Computed values

- BaSr15 (P4/mmm), neutral Sr vacancy (site 6 of 7), 32-atom cell: r2SCAN mean outward shift of the defect site's first shell of neighbours -0.032 Å, largest shift of a host atom 0.145 Å
- monoclinic Ga4Al4N7As (Cm): HISS density of states within about 0.4 eV of the Fermi level 0.008 states/eV per atom